compound & case & functional & remark & result \\
\hline
adsorbate-free Ta (110) facet & O atom (in C5O5W; bonded to C; one of 2 alike) of reacted W(CO)6 (split into C5O5W (on Ta) and CO (on Ta)), surface coverage 0.81 nm⁻² & r2SCAN+rVV10 & other products may be lower & bond length O-C 1.15 Å; height above the adsorbate-free surface's top heavy atom 4.4 Å \\
hydroxylated monoclinic HfO2(-111), with 2.3 terminal OH and 2.3 bridging OH per nm² & O atom (bonded to C, and to Hf of the surface) of intact adsorbed COS, coverage 0.76 per nm² & r2SCAN+rVV10 & at best metastable, as a reacted form is lower & bond length O-C 1.25 Å; bond length O-Hf (to the surface) 2.27 Å; height above the adsorbate-free surface's top heavy atom 0.4 Å \\